Simulation summary

PBE predicts that a sheet of GaS has an ionization potential of 6.24 eV.
PBEsol gives Co₃Fe in Pmm2, orthorhombic (+1% equibiaxial strain in (001), other strain components zero) a density of states within about 0.2 eV of the Fermi level of 1.135 states/eV per atom, a mean Fermi velocity of 2.189 10⁵ m/s, a spin polarisation near the Fermi level of -55.76 %, a largest spin moment on one atom of 2.396 μB, an energy relative to the unstrained cell of 2.535 meV/atom and a mean in-plane stress, positive in tension of 4.555 GPa.
Experiment gives MoN (P63mc) a = 5.725, c = 5.608 Å (hexagonal, N superlattice). Experiment gives MoN (hexagonal) a density of 9.18 g/cm³ (theoretical density). PBEsol predicts that delta-MoN in P6₃mc, hexagonal has a lattice constant a of 5.680 Å, a lattice constant c of 5.616 Å, a density of 9.310 g/cm³ and a mean distance to the nearest neighbour of 2.130 Å.
PBE+U predicts that Co₉EuP₄ in I4/mcm, tetragonal has a lattice constant a of 7.669 Å and a lattice constant c of 11.44 Å.
PBE0@PBE predicts that B₂Ba₂HgO₆ in R3̄m, rhombohedral (at p = 2.5 GPa) has a calculated band gap of 4.04 eV.
PBE predicts that B₂Ba₃N₄ in P2₁2₁2₁, orthorhombic ((001)-plane biaxial strain: +2.4%) (remark: doubtful) has a hole mass (harmonic mean over directions) of 4.631 m_e.
PBE gives CdPb₃Se₃Te in Cm, monoclinic (in the unit cell of Pb₃GeTeSe₃) a lowest optical phonon at the zone centre (negative if imaginary) of 23.65 cm⁻¹.
When Nb2O5 (orthorhombic, Pbam) is measured, the band gap is 3.5 eV. GW (G0W0 from PBEsol) gives Nb2O5 in P2/m a calculated smallest direct gap of 3.702 eV.
TPSS predicts that Cl₂CuMg₂O₂ in I4/mmm, tetragonal has a density of states within about 0.2 eV of the Fermi level of 0.125 states/eV per atom.
PBEsol gives Fe₃MnNi₅Pt₃ in Pmmm, orthorhombic a density of states within about 0.4 eV of the Fermi level of 0.936 states/eV per atom, a spin polarisation near the Fermi level of -44.34 % and a largest spin moment on one atom of 3.272 μB.
WC+SOC predicts that fluorite-type F₂Pb ((001)-plane biaxial strain: +2.4%) has a mean electron mass of 0.78 electron masses.
PBE gives FeCu3Cd10 in P63/mmc a net moment of 0.15 μB per atom.
PBE predicts that Lu2ZnS4 in Fd-3m (on the lattice of Lu2CdS4) has a mean distance to the nearest neighbour of 2.562 Å and a mean distance from the Zn site to its 4 nearest neighbours of 2.495 Å.
PBE gives BGa₆Si₂ in P6̄2m, hexagonal a density of 5.414 g/cm³, a mean distance to the nearest neighbour of 2.599 Å, a lattice constant a of 6.972 Å, a lattice constant c of 3.536 Å and a mean distance from the Ga site to its first shell of neighbours of 2.839 Å.
PBEsol gives ZnSi2O5 in Cmcm a density of 4.362 g/cm³, a mean distance to the nearest neighbour of 1.739 Å, a lattice constant a of 3.179 Å, a lattice constant b of 9.922 Å, a lattice constant c of 9.730 Å and a mean distance from the Si site to its 6 nearest neighbours of 1.876 Å.
LDA predicts that h-BN ((0001)-plane biaxial strain: +1.2%) has a mean electron mass of 0.51 electron masses.
PET-OMAD-S (machine-learned potential) predicts that AlGa₂N₄Y in Pm, monoclinic (remark: without LO-TO splitting) has a top optical phonon of 784 cm⁻¹.
PBEsol gives Pd6Ge2Si in P-6 an elastic constant C33 of 180.0 GPa, an elastic constant C44 of 92.02 GPa, a Poisson's ratio (Hill average) of 0.378, a longitudinal speed of sound in a polycrystal of 4.843 km/s, a transverse speed of sound in a polycrystal of 2.142 km/s and an elastic Debye temperature of 295.1 K.
PET-OMat-S (machine-learned potential) predicts that GeHf₅N₈ in I4̄, tetragonal has a bulk modulus of 107 GPa.
r²SCAN predicts that AlSi₂Y₂ in Immm, orthorhombic (+3% axial strain in the [010] direction) has a density of states within about 0.2 eV of the Fermi level of 0.457 states/eV per atom, an energy relative to the unstrained cell of 4.312 meV/atom and a uniaxial stress, positive in tension of 2.624 GPa.
PBE gives HfSi₄Ti₂V in Pmm2, orthorhombic a volume of 15.4 Å³ per atom.
PBE+D3(BJ) predicts that SnTe₈Ti₂Zr in C2/m, monoclinic (-0.75% axial strain in the [010] direction) has a longest distance from Sn to its first shell of neighbours of 2.965 Å and a mean transverse strain of 0.252 %.
MACE-MPA-0 (machine-learned potential) predicts that SrMgB8 in Pmn21 has a bulk modulus of 148 GPa.
PBEsol predicts that K2TeCl3Br3 in R3m has a volume of 30.8 Å³ per atom.